Simulation summary

According to SevenNet-l3i5 (machine-learned potential), the (100) facet of orthorhombic GeNi (t_film = 8.0 Å) has a surface energy of 1.34 J/m².